Calculated properties

Formula, Symmetry, Case, Method, Remark, Formation energy per atom [eV per atom]
Al₂CoRu₂Nb, No. 51, -, DFT (PBEsol), -, -0.52
Ge₂Te₃, No. 1, -, DFT (PBEsol), -, 0.02
Al₂In₃Sb₄As, No. 44, -, DFT (PBEsol), -, -0.11
SnCdPb₂Se₄, No. 65, -, PET-MAD-S 1.6 (machine-learned potential), -, -0.58
LaTiFe2Ge2, P-3m1, -, hybrid DFT (HSE06), doubtful: it includes the strain energy of another functional's geometry, -0.24
WTa₃Se₈, No. 166, -, hybrid DFT (HSE06), doubtful: it includes the strain energy of another functional's geometry, -0.73
ThNF, No. 166, -, DFT (r2SCAN), -, -3.14
FeLa₂Te, No. 166, -, LAK, doubtful: it includes the strain energy of another functional's geometry, -0.55
Sc₄AsTeSe₃, No. 1, P1 order, DFT (PBEsol), -, -1.50
BiCsCl₆, No. 166, -, PET-MAD-S 1.6 (machine-learned potential), -, -1.14
In₂MgO₄, No. 64, -, hybrid DFT (HSE06), -, -1.84
V2Zr2Se7Te, Pm, -, vdW-DF2, doubtful: it includes the strain energy of another functional's geometry, -0.86